* amorphous SiO2 with 4.1×10¹⁴ OH/cm², (cyclopentadienyl)tris(dimethylamido)hafnium adsorbed on a full inhibitor layer of butyltrihydroxysilane (bound by Si(nBu)(OH)3 + H* → SiC4H11O2* + H2O; 2.8 per nm²), less one molecule per cell,, in-plane cell area 1.45 nm²: rev-vdW-DF2//r2SCAN+rVV10 (remark: not checked against measurements; a better pose may have been missed; one patch of a glass that a learned potential made; the slab has a lower form) ΔE_ads for the molecularly adsorbed state (negative = stable) -0.72 eV
* gas-phase fragmentation of the rearranged RhOI2⁺ cation to I⁺ and neutral RhOI: ωB97M-V//ωB97X-D3(BJ) (remark: not checked against measurements; includes a large, rough spin-orbit shift; unsure, as CCSD(T) disagrees) energy change on dissociation at 0 K 2.83 eV
* free pair of neutral aluminum and tantalum atoms, pair energy minus the sum of the isolated-atom energies, lowest state found: scalar-relativistic Hartree-Fock (remark: not checked against measurements; lacks spin-orbit coupling, which matters here) interatomic potential at 1.5 Å 16.17 eV, interatomic potential at 1.6 Å 11.40 eV, interatomic potential at 1.8 Å 5.009 eV, interatomic potential at 2 Å 1.681 eV, interatomic potential at 2.2 Å 0.020 eV, interatomic potential at 2.4 Å -0.641 eV
* diamond cubic Si [Fd-3m], Zn on Si's site next to interstitial F, charge +1, spin 1, about Cs symmetry, nucleus: Si with 4 Si at 2.34 to 2.36 Å, 3.68 Å from the atom with the most spin: DD-PBE0 on HSE06 geometries (remark: the ground state is unsure; not fully relaxed; sensitive to the k-mesh) N↑ − N↓ in the atom's Voronoi cell 0.039 electrons